formula, space group, case, theory, electron affinity [eV]
(001)-oriented BrI2La surface, No. 11, 22.5 Å film, SOGGA, 3.90
(111)-oriented cubic GeMg2 surface, -, 11.0 Å film, r2SCAN, 2.53
Ba2Pt3, Cmce, "(110) surface, 4.9 Å film", BEEF-vdW, 2.99
Sc2V2O7, C2/m, "(010) surface, 8.9 Å film", PBEsol, 3.33